* MnCrF4 (I4/mcm): r2SCAN+rVV10 D_calc 4.37 g/cm^3, formation energy with respect to competing phases 32 meV atom⁻¹, cohesion energy 4.61 eV/atom